DFT results

| crystal | symmetry | case | theory | remark | result |
|---|---|---|---|---|---|
| a-InGaZnO<sub>4</sub> surface at a coverage of 6.9 OH/nm² | - | band of the O-H stretch of OH bonded to Ga (one mode per cell) at the reacting site after the step O-HfCl3* + H2O → O-HfCl2(OH)* + HCl (earlier: HfCl4 binds at O-H and loses Cl as HCl), in-plane cell area of 1.2 nm² | rev-vdW-DF2 | not checked against measurements; one small patch, and a learned potential made the glass; other bonds also changed, which the equation doesn't show; the product may have lower forms | infrared intensity (per cell, field normal to the surface) 6.3 km/mol |
| m-hafnium dioxide | - | N<sub>O</sub>-Va<sub>O</sub> pair, 3-fold Hf-coordinated O site (mean distance 2.08 Å) and 3-fold Hf-coordinated O site (mean distance 2.08 Å), total magnetic moment 0 μB for q = +3 and 1 μB for q = +2, metastable configuration for q = +2 | HSE | one charge is never the lowest (negative U); such energies were too low in their lab check | vertical emission energy if radiative (electron capture at charge +3) 0.80 eV; vertical photoionization energy (electron release from charge +2) 3.22 eV |
| Ni2Al3 | P-3m1 | - | RPBE on rescaled r²SCAN geometries | not checked against measurements | bulk ballistic conductance per area at 300 K (along [2-1-10]) 0.576 ×10¹⁵ S/m² |
| Zr(C<sub>6</sub>H<sub>5</sub>O<sub>7</sub>)(H<sub>2</sub>O)<sub>5</sub>⁺ (aq) | - | square antiprismatic, singlet, ligand bound by 1 alcohol O and 2 carboxyl O, protonated at carboxyl O; ligand, in any protonation state: citrate | ωB97M-V/SMD//B3LYP-D4 with 12 explicit outer waters | - | total intrinsic atomic orbital charge on the outer waters 0.40 e |